Compound, System, Functional, Remark, Result
bare (-111) surface of monoclinic ZrO2, "N atom (in C4H12HfN2; bonded to 2 C and Hf, and to Zr of the surface; one of 2 alike) of the adsorbed product of the step Hf(NMe2)3* → Hf(NMe2)2* + NMe2* (earlier: Hf(NMe2)4 dissociates at its bond to NMe2), adsorbed at an areal density of 0.75/nm²", r2SCAN+rVV10, the product may have lower forms, smallest bonded N–C distance 1.45 Å; d_max(N–C) 1.47 Å; r(N-Hf) 2.11 Å; N–Zr(surf) bond length 2.73 Å; vertical offset Δz from the highest non-H atom of the pre-adsorption surface 1.5 Å
(10-10) surface of AlN with one NH2 group bound to each outermost aluminum atom and one hydrogen atom to each outermost nitrogen atom, "N atom (bonded to 2 C and Hf) of intact adsorbed Hf(NMe2)4, adsorbed at an areal density of 1.08/nm²", r2SCAN+rVV10, -, smallest bonded N–C distance 1.44 Å; d_max(N–C) 1.45 Å; r(N-Hf) 2.04 Å; vertical offset Δz from the highest non-H atom of the pre-adsorption surface 4.8 Å